PBE gives Al2GaNP2 [I-4m2, tetragonal] (in the InAl2NP2 lattice) a mean nearest-neighbor separation of 2.238 Å and a ⟨d⟩ from the Ga site to its 4 NNs of 2.385 Å.
PET-OMat-S (machine-learned potential) gives Cr2O6V [P-42_1m, tetragonal] a mean atomic volume of 10 Å^3/atom.
SevenNet-l3i5 (machine-learned potential) gives Sr2ZnBi2 [Ibam] (+2.4% uniaxial strain along [001], other dimensions held) a total energy per atom referenced to zero strain of 2.582 meV per atom and a uniaxial stress (tension positive) of 0.942 GPa.
AM05 gives hafnium zirconate (HfZrO4) [P-4m2, tetragonal] (strained +2.25% in shear between [110] and [001]) an electron band mass of 0.82 mₑ.